- ordered CdSe0.5Te0.5 (space group P2, no. 3): SevenNet-l3i5 (machine-learned potential) G_VRH 13.50 GPa, Young's modulus (Voigt–Reuss–Hill average) 36.85 GPa
- PbSi5Ge6 (space group Cm, no. 8): SevenNet-l3i5 (machine-learned potential) G_VRH 30.68 GPa, Young's modulus (Voigt–Reuss–Hill average) 79.45 GPa, νH 0.295, longitudinal sound velocity vl (polycrystalline) 4.776 km/s, transverse wave speed cT in a polycrystalline solid 2.576 km/s, Debye temperature (elastic) 299.1 K
- Au-Be compound AuBe (space group P213, no. 198): PET-OMat-S (machine-learned potential) G_VRH 59.57 GPa, Young's modulus (Voigt–Reuss–Hill average) 157.1 GPa, C11 227.9 GPa, C12 102.0 GPa, C44 57.43 GPa
- WMoSSe3 (space group Cm, no. 8): PET-OMat-S+D3(BJ) (machine-learned potential) G_VRH 36.07 GPa, Young's modulus (Voigt–Reuss–Hill average) 89.10 GPa, νH 0.235